Computed values

VIrNiSi3 (R3m)
functional: r2SCAN meta-GGA
remark: doubtful: the gap is so narrow that the bands may be inverted
electron effective mass: 2.77 m_0

NaLiTa2O6 (R3), 2/2 superlattice
functional: vdW-DF3-opt2
electron effective mass: 0.78 m_0

matlockite-type BaFI (P4/nmm)
functional: r2SCAN meta-GGA
electron effective mass: 0.48 m_0

AgAuAl2S4 (P3m1), 2/2 superlattice
functional: HSE06 hybrid DFT
electron effective mass: 0.45 m_0

In2H2SeS (P-1), 2/2 superlattice
functional: rSCAN
electron effective mass: 0.29 m_0

Cs2LuScTe4 (R-3m), 1/1 superlattice
functional: HSE06 hybrid DFT
electron effective mass: 0.54 m_0

CsAuSeS (P2/m), 4/4 superlattice
functional: r2SCAN meta-GGA
electron effective mass: 0.59 m_0

ordered Hg0.5Cd0.5Se (I-42d)
functional: MGGAC
electron effective mass: 0.09 m_0